rhombohedral Hf4MoC5 [R-3m], substitutional Zr impurity at the Hf site (Zr_Hf) (site 1 of 2), 1 in 16 / SOGGA11 (remark: doubtful: the cells may differ in a second way, such as a distortion that only some of them made, so their differences needn't come from the stated change) / density of states within about 0.4 eV of the Fermi level: 0.214 states/eV per atom
monoclinic Ti3SnC [C2/m] / GGA-PBEsol / density of states within about 0.4 eV of the Fermi level: 1.006 states/eV per atom
tetragonal Zr4AuIn3 [P4/mmm], neutral vacant In site (Va_In) (site 1 of 2), 32-atom cell / HSE06 / density of states within about 0.4 eV of the Fermi level: 0.569 states/eV per atom
rhombohedral Nb3V3CoRh [R3] / LDA / density of states within about 0.4 eV of the Fermi level: 1.103 states/eV per atom
tetragonal YCuIn5 [P4/mmm], neutral Cu antisite on the In site (Cu_In) (12-fold site), 28-atom cell / HSE06 / density of states within about 0.4 eV of the Fermi level: 0.370 states/eV per atom
tetragonal Sr2Zn5Sn3 [P4mm], neutral vacant Sr site (Va_Sr) (next to 4 Sn and 12 Zn), 30-atom cell / HSEsol / density of states within about 0.4 eV of the Fermi level: 0.261 states/eV per atom
monoclinic VAu5 [P2/m] / AM05 / density of states within about 0.4 eV of the Fermi level: 0.812 states/eV per atom / spin polarisation near the Fermi level: 47.81 % / largest spin moment on one atom: 2.219 μB
LaZrGe [P4/nmm], neutral Zr vacancy, 24-atom cell / r²SCAN+SOC / density of states within about 0.4 eV of the Fermi level: 1.084 states/eV per atom
rhombohedral Sr2Rh3Sn [R-3m], neutral Sn antisite on the Rh site (Sn_Rh), 24-atom cell / GGA-PBEsol / density of states within about 0.4 eV of the Fermi level: 0.569 states/eV per atom
NiAs-type AlP [P63/mmc], Cu substituting for Al, 1 in 18 / GGA-PBEsol / density of states within about 0.4 eV of the Fermi level: 0.252 states/eV per atom
orthorhombic Sr2Pt3GaSi4 [C222], substitutional Ge impurity at the Si site (Ge_Si) (site 1 of 3), 1 in 12 / r²SCAN / density of states within about 0.4 eV of the Fermi level: 0.350 states/eV per atom
MgPt5Ag2 [C2/m], neutral Mg vacancy, 32-atom cell / GGA-PBEsol / density of states within about 0.4 eV of the Fermi level: 0.667 states/eV per atom
tetragonal ZrRuPdGa [I-4m2], neutral Ru antisite on the Ga site (Ru_Ga), 32-atom cell / GGA-PBEsol / density of states within about 0.4 eV of the Fermi level: 0.433 states/eV per atom
Ta2AlC MAX phase, substitutional Pb impurity at the Al site (Pb_Al), 1 in 8 / GGA-PBEsol / density of states within about 0.4 eV of the Fermi level: 0.339 states/eV per atom
MnCoNiSe3 [P21/m] / r²SCAN+rVV10 (remark: doubtful) / density of states within about 0.4 eV of the Fermi level: 0.553 states/eV per atom / spin polarisation near the Fermi level: 30.64 % / largest spin moment on one atom: 3.811 μB
FePt2Pd2Ni3 [P2/m] / AM05 / density of states within about 0.4 eV of the Fermi level: 1.282 states/eV per atom / spin polarisation near the Fermi level: -52.99 % / largest spin moment on one atom: 3.048 μB
triclinic CaPdZn11 [P-1] / HSE06 / density of states within about 0.4 eV of the Fermi level: 0.286 states/eV per atom
L10 AuCu [P4/mmm], substitutional In impurity at the Cu site (In_Cu), 1 in 16 / HISS (remark: doubtful: it relaxed to a cell whose proportions differ from the given one's by over 8%) / density of states within about 0.4 eV of the Fermi level: 0.224 states/eV per atom
monoclinic Sr2CaPt7Al2 [C2/m], substitutional Zn impurity at the Al site (Zn_Al), 1 in 6 / GGA-PBEsol / density of states within about 0.4 eV of the Fermi level: 0.421 states/eV per atom
tetragonal CaLa2SbN [P4/mmm], neutral vacant Ca site (Va_Ca), 30-atom cell / GAM / density of states within about 0.4 eV of the Fermi level: 0.966 states/eV per atom
Ag2NiCr2Se6 [C2/m], neutral Se vacancy (site 2 of 2), 33-atom cell / r²SCAN / density of states within about 0.4 eV of the Fermi level: 0.273 states/eV per atom / net spin moment of the cell: 0.083 μB / largest spin moment on one atom: 3.055 μB
La3AlO [Cmcm], Y substituting for La (15-fold site), 1 in 18 / HSE12s / density of states within about 0.4 eV of the Fermi level: 0.666 states/eV per atom
rhombohedral MnRuFeGa [R3m], neutral vacant Ga site (Va_Ga), 32-atom cell / r²SCAN / density of states within about 0.4 eV of the Fermi level: 0.738 states/eV per atom / spin polarisation near the Fermi level: 0.98 % / net spin moment of the cell: 2.381 μB / largest spin moment on one atom: 3.514 μB
211 MAX phase vanadium aluminium carbide, substitutional Br impurity at the C site (Br_C), 1 in 8 / vdW-DF3-opt2 / density of states within about 0.4 eV of the Fermi level: 0.646 states/eV per atom